First-principles data

zinc-blende GaP (space group F-43m), neutral P interstitial, 32-atom cell, Ga-rich
functional: r2SCAN
formation energy: 5.5 eV

wurtzite CuI, neutral H interstitial defect, 36-atom cell, I-rich
functional: PET-OMAD-S (machine-learned potential)
formation energy: 0.7 eV

AlBN2 (space group P3m1), (11-20) surface, 7.2 Å film
functional: PW91
computed band gap: 2.5 eV

ordered GaSb0.25P0.75 (space group P-43m)
functional: PBEsol
volume: 22 Å³ per atom